Computed values

DFT-r2SCAN run on Nb13W3 (Amm2, #38) finished: volume per atom = 17.5 Å^3/atom
DFT-r2SCAN run on BaCuScS3 (Cmcm, #63) finished: volume per atom = 21.4 Å^3/atom